DFT results

wurtzite CdS in P63mc, (11-20) surface, 8.3 Å film by DFT-PBEsol -> surface energy 0.4 J/m²
zinc-blende CdTe in F-43m, (110) surface, 9.1 Å film by revPBE+D3 (remark: doubtful: it includes the strain energy of another functional's geometry) -> surface energy 0.4 J/m²
zinc blende gallium(III) arsenide in F-43m, no. 216, (110)-oriented surface, slab thickness = 16.0 Å by PET-OMat-S (machine-learned potential) -> surface energy 0.5 J/m² [expt.: surface energy 0.86 J/m² (zinc-blende, (110) face)]
EuGe2-type calcium disilicide in P-3m1, no. 164, (11-20)-oriented surface, slab thickness = 7.7 Å by MACE-MPA-0 (machine-learned potential) -> surface energy 0.8 J/m²
HfTiO4 in P2/c, (001) surface, 7.7 Å film by revPBE (remark: doubtful: it includes the strain energy of another functional's geometry) -> surface energy 1.0 J/m²
hcp ruthenium metal, (11-20)-oriented surface, slab thickness = 6.8 Å by EAM (force field) -> surface energy 3.2 J/m²
AlGa2InP4 in Cm, no. 8, (010)-oriented surface, slab thickness = 9.9 Å by DFT-PBEsol (remark: doubtful: it includes the strain energy of another functional's geometry) -> surface energy 0.7 J/m²
CoIr in C2/m, no. 12, (001)-oriented surface, slab thickness = 8.6 Å by MACE-MPA-0 (machine-learned potential) -> surface energy 2.7 J/m²